DFT results

Within HSE06 on r2SCAN geometries, an O atom (bonded to 3 In and 1 Zn at 1.92 to 2.41 Å) in amorphous oxide of In and Zn in the atomic ratio 1:1 (melt-quench model no. 4, without defects) (remark: such values missed their lab check; a learned potential made the glass) is found to have a quadrupole coupling C_Q of ¹⁷O of 3.55 MHz.
The N(Si)–Sn(Si) pair in diamond cubic Si (#227) (charge 0, C3v symmetry, atom: the defect's N, with 3 Si as neighbours) was studied in DFT (r2SCAN), where its on-site force constant (stiffest axis, with all other atoms held) equals 15.8 eV/Å², its on-site force constant (middle axis, with all other atoms held) equals 15.5 eV/Å² and its on-site force constant (softest axis, with all other atoms held) equals 3.34 eV/Å².
Within r2SCAN+rVV10, a polar o-phase (Pca21) ZrO2 (011) film with 8 layers of metal ions and vacuum on both sides (polar axis [001], adsorbates: Cl⁻ (positive face) and H⁺ (negative face), 1 each per 38 Å²) (remark: not checked against measurements) is found to have a change from the bulk in the spacing between cation layers 1 and 2 (counted from the polarization's positive face) of -21.7 %, a change from the bulk in the spacing between cation layers 2 and 3 (counted from the polarization's positive face) of 10.5 %, a change from the bulk in the spacing between cation layers 3 and 4 (counted from the polarization's positive face) of -3.3 %, a change from the bulk in the spacing between cation layers 4 and 5 (counted from the polarization's positive face) of 2.6 %, a change from the bulk in the spacing between cation layers 5 and 6 (counted from the polarization's positive face) of -2.4 % and a change from the bulk in the spacing between cation layers 6 and 7 (counted from the polarization's positive face) of 4.9 %.
Within transition-state theory on rev-vdW-DF2//r2SCAN+rVV10, the reaction [C3H8N]* + HfCp(NMe2)3 → NMe2* + [C3H8N]Hf(C5H5)(NMe2)2* (HfCp(NMe2)3 = (cyclopentadienyl)tris(dimethylamido)hafnium) at a full inhibitor layer of trimethylamine (bound by NMe3 → C3H8N* + ½ H2; 3.2 per nm²) on bare Ru(0001) (1.57 nm² cell, gas at 10 Pa) (remark: not checked against measurements; an unconfirmed saddle; with estimated vibrations) is found to have a log10 of the rate constant of the reaction from the adsorbed state in s⁻¹ (250 °C) of -14.6.
Within r2SCAN+rVV10, the reaction O-H* + Hf(MeCp)2Me(OMe) → O-Hf(MeCp)2(OMe)* + CH4 (Hf(MeCp)2Me(OMe) = methoxo(methyl)bis(methylcyclopentadienyl)hafnium) at a full inhibitor layer of (dimethylamino)trimethylsilane (bound by SiMe3(NMe2) + H* → SiC3H9* + C2H7N; 2.8 per nm²), less one molecule per cell, on amorphous SiO2 with 4.1 OH per nm² (1.45 nm² cell) (remark: one patch of a glass that a learned potential made; the slab has a lower form) is found to have a Bader charge of the reacting O atom at the transition state of -1.52 e, a Bader charge of the reacting H atom at the transition state of 0.52 e, a Bader charge of the reacting Hf atom at the transition state of 2.33 e and a Bader charge of the reacting C atom at the transition state of -0.51 e.
An O atom (neighbours In at 2.09 Å (which has 6 O), In at 2.15 Å (6 O), In at 2.18 Å (6 O), In at 2.32 Å (6 O)) in amorphous In2O3 (pristine, quenched model 2, 1 eV broadening, energies calibrated against the measured ZnO peak) was studied in r2SCAN with half a core hole (remark: such values missed their lab check; a learned potential made the glass), where its onset of the O K-edge absorption (where the cross-section reaches 0.25 Mb) equals 531.30 eV, its centroid of the O K-edge absorption (over 528 to 548 eV) equals 538.43 eV, its peak energy of the O K-edge absorption (1st of 3 peaks) equals 534.0 eV, its peak energy of the O K-edge absorption (2nd of 3 peaks) equals 538.7 eV and its peak energy of the O K-edge absorption (3rd of 3 peaks) equals 547.1 eV.
Si-terminated CoSi2(111) with one Si atom in the surface plane replaced by C was studied in r2SCAN+rVV10 on rescaled rev-vdW-DF2 geometries (remark: the same calculation in rev-vdW-DF2 missed its lab check on pure metals; the thin clean slab is slightly more stable with its upper planes slid), where its substitution energy (C taken from gaseous CH4 minus 2 H2, Si returned to solid Si) equals 3.88 eV.
A Zn atom (bonded to 5 O at 1.88 to 2.42 Å) in amorphous oxide of Ga and Zn in the atomic ratio 1:2 (melt-quench model no. 1, without defects) was studied in r2SCAN with semicore states (remark: such values missed their lab check; a learned potential made the glass), where its quadrupole coupling C_Q of ⁶⁷Zn equals -33.4 MHz.